Crystal, Space group, Theory, Remark, Bulk elastic modulus [GPa]
YRhPtAu, "Pmmm, #47", HSE06, -, 160
InGaAl3P5, "R3m, #160", GFN1-xTB (tight binding), -, 70
LiBa4AgC2O10, "I-42m, #121", HSE06, -, 69
MgPb4S5, R-3m, MACE-MPA-0 (machine-learned potential), -, 53
Ca2AsSb2, "Immm, #71", MACE-MPA-0 (machine-learned potential), -, 46
Au7Pt, Fm-3m, GGA-PBEsol, -, 189
MgTi2Pt2, "Immm, #71", GGA-PBEsol, -, 154
Cd4STe3, "I-42m, #121", PET-MAD-S 1.6 (machine-learned potential), -, 42
LiTaOsGe, "F-43m, #216", GGA-PBEsol, -, 204
PdAu2Sn4, "R-3m, #166", SevenNet-0 (machine-learned potential), doubtful: it relaxed to a cell whose proportions differ from the given one's by over 8%, 64
Zn3IrAu2, P4/mmm, HSE06, -, 142
Ag2SnSSe2, "Cmc21, #36", PET-OMat-S (machine-learned potential), -, 42
Rb2CuBr3Cl, "Amm2, #38", MACE-MPA-0 (machine-learned potential), not the ground state, 9
Ba4Mg4Cu3Ag, I4mm, PET-MAD-S 1.6 (machine-learned potential), -, 26
MoPt8, "I4/mmm, #139", PET-OMat-S (machine-learned potential), -, 247
LaCdGa2Al, "I-4m2, #119", PET-OMat-S (machine-learned potential), -, 65